Calculated properties

At the LDA level, the (110) La₂ScZn surface (P4mm) (slab thickness = 7.5 Å) shows an electronic density of states near the Fermi level (within about 0.2 eV) of 1.301 states/eV per atom.
At the LDA level, Hf₃IrAu₂Al₃ (P6̄2m) shows an electronic density of states near the Fermi level (within about 0.2 eV) of 0.520 states/eV per atom.
At the r2SCAN level, the (001) CaNi₄Ge₆ surface (I4̄2m) (slab thickness = 4.4 Å) (remark: doubtful) shows an electronic density of states near the Fermi level (within about 0.2 eV) of 0.550 states/eV per atom.
According to r2SCAN, L12-ordered Au₃Cu (remark: doubtful) has an electronic density of states near the Fermi level (within about 0.2 eV) of 0.250 states/eV per atom.